Calculated properties

Within RPBE on rescaled r2SCAN geometries, an additional Cl atom in a-Ru37Ta37N26 (in one cell, at the most stable site, with nearby atoms N 2.64, Ta 2.64, Ta 2.66, Ta 2.69, N 2.77, Ta 2.82, N 2.88, N 2.89, N 2.90, Ta 2.92, Ta 3.36 Å away, without zero-point energy) (remark: not checked against measurements; a learned potential made the glass) is found to have a solution energy at the most stable site (per atom, from Cl2 gas) of -0.67 eV.
Within r2SCAN+rVV10, an F atom (in a molecule with no bond to the surface; bonded to H; accepting an H bond from O, donating an H bond to O) of intact adsorbed HF on Si(100)-(2×1) slab with one OH at the same end of every dimer in a row and one H at the opposite end (adsorption density 0.85 nm⁻²) (remark: the surface is metastable, as it has a lower form) is found to have a bond length F-H of 0.97 Å, a hydrogen-bond length from H to its acceptor (accepted from O) of 1.75 Å, a hydrogen-bond length from H to its acceptor (donated to O) of 1.53 Å and a height above the adsorbate-free surface's top heavy atom of 1.4 Å.
Within r2SCAN, F at the O position in hexagonal La2O3 in P-3m1 (6-coordinate O site, mean O–La bond length 2.73 Å, spin-only moments 1 μB (charge 0) and 0 μB (charge -1), charge -1 in a higher-lying local minimum) (remark: one charge would lose its carrier to a band; such values missed their lab check) is found to have a relaxation energy (charge 0, from the geometry of charge -1) of 0.53 eV, a Huang Rhys factor (charge 0, from the geometry of charge -1) of 15, an effective phonon energy (charge 0, along the 0/-1 configuration coordinate) of 23 meV and an effective phonon energy (charge -1, along the 0/-1 configuration coordinate) of 19 meV.
A Ga atom (bonded to 3 N at 1.85 to 1.87 Å; 2.4 Å from the defect's centre; 1.8 Å into the GaN from the interface at the N face (000-1) of GaN) at an N vacancy (charge +3; 0.9 Å into the GaN from the interface at the N face (000-1) of GaN) in a stack of Al2O3/GaN(0001) stack was studied in PBEsol ΔSCF on HSE06 geometries (remark: atoms' shifts narrowly missed their lab check; one small model of the interface; the glass has partly ordered; a final state kept from drawing electrons into an empty level), where its core-level Ga 2p binding-energy shift (relative to the same atom without the defect) equals 1.83 eV, its initial-state part of the Ga 2p shift (relative to the same atom without the defect) equals 2.02 eV and its final-state (screening) part of the Ga 2p shift (relative to the same atom without the defect) equals -0.19 eV.
Within LDA on r2SCAN+rVV10 geometries, a shorted capacitor of wurtzite Al0.67Sc0.33N (0001) between Pt(111) electrodes (8 cation planes thick, ordered alloy with zigzag chains of the rarer cation, fcc Pt strained to fit the film, single domain, with 1/3 F added for each outermost cation at its top interface, polarized away from the top interface) (remark: not checked against measurements; an interface reacted) is found to have an out-of-plane electric field in the film (negative if it opposes the polarization) of 0.6 MV/cm.
An O atom (bonded to 1 In, 1 Ga and 2 Zn; 3.19 Å from the defect) at interstitial H (charge -1; as a hydroxyl; nearest metals Ga at 2.4 Å, Ga at 2.8 Å, Zn at 2.8 Å, In at 2.9 Å and In at 3.1 Å) in amorphous oxide with a metal composition of In:Ga:Zn = 2:3:1 was studied in LAK on r2SCAN geometries (remark: such values missed their lab check; a learned potential made the glass; it may ionize in a larger cell; metals trap two of the electrons, and in HSE06 such forms are almost never as stable as charge +1; includes a lasting rearrangement of the glass), where its quadrupole coupling C_Q of ¹⁷O equals -4.75 MHz.
Within ωB97M-V//ωB97X-D3(BJ), gaseous Ir(CH3C(O)O)F5 (remark: the doublet is spin-contaminated, so the true gap may be twice this; strong spin-orbit coupling is left out) is found to have an energy of the doublet relative to the quartet of 36.0 kJ/mol.
an extra Ar atom in amorphous MoN (in one cell, at the most stable site, with nearby atoms N 2.65, N 2.68, N 2.74, Mo 2.77, Mo 2.84, Mo 2.85, N 2.94, Mo 2.97, N 3.00, Mo 3.23, Mo 3.25, Mo 3.32, Mo 3.33, Mo 3.43, Mo 3.46 Å away, without zero-point energy) was studied in r2SCAN (remark: not checked against measurements; the glass itself settled at a site, which makes this unsure; a site's energy may be too low, if the glass itself settled; a most stable site has a host atom moved to another place, and a lower one may have been missed; a learned potential made the glass), where its solution energy at the most stable site (per atom, from Ar gas) equals 3.49 eV.
Within transition-state theory with Eckart tunneling on ωB97M-V//ωB97X-D3(BJ), the gas-phase oxidative addition Rh(hfac)(CO)2 + CH3CH2I → Rh(C2H5)(hfac)I(CO)2 (hfac: hexafluoroacetylacetonate) (remark: this method missed its lab check on rates; may be far slower at low pressure; backside and radical paths weren't searched) is found to have a log10 of the rate constant in cm³ molecule⁻¹ s⁻¹ (100 °C, high-pressure limit) of -34.6, a log10 of the rate constant in cm³ molecule⁻¹ s⁻¹ (200 °C, high-pressure limit) of -30.5, a log10 of the rate constant in cm³ molecule⁻¹ s⁻¹ (300 °C, high-pressure limit) of -27.8 and a log10 of the rate constant in cm³ molecule⁻¹ s⁻¹ (400 °C, high-pressure limit) of -25.9.
A C atom (in C9H21O3Ti; bonded to H, O and 2 C; one of 3 alike) of the adsorbed product of the step O-H* + Ti(OiPr)4 → O-Ti(OiPr)3* + iPrOH on hydroxylated w-ZnO(10-10), 3.0 OH_t + 3.0 OH_b + 3.0 H2O per nm² (adsorption density 0.75 nm⁻²) was studied in PBEsol ΔSCF on r2SCAN+rVV10 geometries (remark: its lab check passed, but had no case like this; the product may have lower forms), where its core-level C 1s binding energy (from the vacuum level of the adsorbate-free surface, calibrated to one measured line) equals 291.09 eV.
A free-standing 0.68 nm thick (11-20) film of Ru in P6_3/mmc (5 atomic planes, ordered array of 5 H adatoms per nm² on the upper surface, at 300 K, current flow in the [1-100] direction) was studied in PBEsol on rescaled r2SCAN geometries (remark: not checked against measurements; functionals differ widely on its moments), where its ballistic conductance per width (Fermi level shifted by -0.2 eV) equals 6.45 G₀/nm, its ballistic conductance per width (Fermi level shifted by -0.1 eV) equals 7.25 G₀/nm, its ballistic conductance per width (Fermi level shifted by +0.1 eV) equals 6.46 G₀/nm and its ballistic conductance per width (Fermi level shifted by +0.2 eV) equals 6.36 G₀/nm.
A Fe interstitial defect in monoclinic HfO2 in P2_1/c (spin magnetic moments of 3 and 2 μB in charge states +1 and 0, respectively) was studied in r2SCAN (remark: the host also self-traps holes; such energies were too low in their lab check), where its vertical emission energy if radiative (hole capture at charge 0) equals 2.74 eV.